With r²SCAN, we obtain for Ba2Sr2Zn (I4/mmm) a unit cell dimension a of 4.195 Å and a c-axis lattice parameter of 27.77 Å.
Calculations on an Al atom occupying a Sn lattice site (Al_Sn) in Cu3Au-type Ni3Sn (1 in 8) with r²SCAN yield a unit cell dimension a of 3.672 Å, a mean dopant-site bond length (CN = 12) of 2.539 Å and a per-atom volume change ΔV/V_0 of -1.554 %.
Calculations on HfZrS2Se2 (Pm) with r2SCAN+D3(BJ) yield a unit cell dimension a of 8.808 Å, a lattice parameter b of 3.710 Å, a c-axis lattice parameter of 8.813 Å, a D_calc of 5.683 g/cc, a mean nearest-neighbour (NN) spacing of 2.588 Å and a cell angle beta (conventional cell) of 93.59 degrees.
Calculations on an Al atom occupying a Zn lattice site (Al_Zn) (site 4 of 7) in Zn7S4Se3 (Cm) (1 in 14) with r²SCAN yield a unit cell dimension a of 17.08 Å, a lattice parameter b of 3.914 Å, a c-axis lattice parameter of 9.606 Å, a mean dopant-site bond length (CN = 4) of 2.379 Å and a per-atom volume change ΔV/V_0 of 1.850 %.
With r²SCAN, we obtain for VW5N6 (P-6m2) a unit cell dimension a of 2.838 Å and a c-axis lattice parameter of 17.07 Å.
Calculations on NaCrF6 (R-3) with GGA-PBEsol yield a unit cell dimension a of 5.670 Å and a c-axis lattice parameter of 14.02 Å.
With r²SCAN, we obtain for N substituting for O in Ru4Cu3O12 (Im-3) (1 in 24) a unit cell dimension a of 7.305 Å, a mean dopant-site bond length (CN = 3) of 1.861 Å and a per-atom volume change ΔV/V_0 of -0.004 %.
Calculations on Ti2PtSi2 (P4/mbm) with r²SCAN yield a unit cell dimension a of 6.196 Å, a c-axis lattice parameter of 3.827 Å, a D_calc of 7.845 g/cc, a mean nearest-neighbour (NN) spacing of 2.449 Å and a minimum distance between any two atoms of 2.313 Å.
Calculations on Fe3Al2Si (P63/mmc) with r²SCAN yield a unit cell dimension a of 4.808 Å, a c-axis lattice parameter of 7.420 Å, a D_calc of 5.580 g/cc, a mean nearest-neighbour (NN) spacing of 2.457 Å and a minimum distance between any two atoms of 2.330 Å.
With r²SCAN, we obtain for ZrNi2Si2 (Fmmm) a unit cell dimension a of 5.307 Å, a lattice parameter b of 5.304 Å, a c-axis lattice parameter of 9.637 Å, a D_calc of 6.484 g/cc, a mean nearest-neighbour (NN) spacing of 2.381 Å and an average bond length from Zr to its 16 closest atoms of 2.975 Å.
With r²SCAN, we obtain for a Ga atom occupying a Si lattice site (Ga_Si) in BaSiSe3 (C2/m) (1 in 8) a unit cell dimension a of 11.37 Å, a lattice parameter b of 9.567 Å, a c-axis lattice parameter of 5.340 Å, a mean dopant-site bond length (CN = 4) of 2.391 Å and a per-atom volume change ΔV/V_0 of -0.463 %.
With r²SCAN, we obtain for a Sb atom occupying a Bi lattice site (Sb_Bi) in PtAgBi2 (P-3m1) (1 in 18) a unit cell dimension a of 4.441 Å, a c-axis lattice parameter of 5.726 Å, a mean dopant-site bond length (CN = 6) of 2.851 Å and a per-atom volume change ΔV/V_0 of -0.463 %.